Computed values

* amorphous SiO2 with a free OH coverage of 1.4 per nm², ligand transfer O* + SOF2 → O-SOF* + F*, which hands F to a top Si atom (originally bonded to 4 O), 1.45 nm² surface cell: r2SCAN+rVV10 (remark: one patch of a glass that a learned potential made; the site is in a strained three-membered ring; the surface is metastable, as it has a lower form) q_TS(Si) of the reacting atom (Bader) 3.34 e, q_TS(O) of the reacting atom (Bader) -1.54 e, q_TS(S) of the reacting atom (Bader) 2.45 e, q_TS(F) of the reacting atom (Bader) -0.72 e
* β-Si3N4(0001) terminated with 6.0 NH2 and 6.0 NH groups per nm², reaction N-SiH2(NEt2)* + NH2 → N-SiH(NH2)(NEt2)* + H (ligand's substitution by a radical; following N-H* + SiH2(NEt2)2 → N-SiH2(NEt2)* + HNEt2; the grafted Si is bonded to one NH of the surface), 1.50 nm² surface cell: r2SCAN+rVV10 Bader atomic charge Q(Si) of the reacting atom in the transition-state structure 3.03 e, Bader atomic charge Q(H) of the reacting atom in the transition-state structure -0.56 e, Bader atomic charge Q(N) of the reacting atom in the transition-state structure -0.89 e
* 4H-SiC(000-1) that is otherwise covered with H, reaction SiF4(g) → SiF3* + F* (dissociative adsorption) at two neighbouring top atoms (bare C and bare C), 0.98 nm² surface cell: r2SCAN+rVV10 (remark: its electronic state is in doubt) Bader atomic charge Q(Si) of the reacting atom in the transition-state structure 3.32 e, Bader atomic charge Q(F) of the reacting atom in the transition-state structure -0.88 e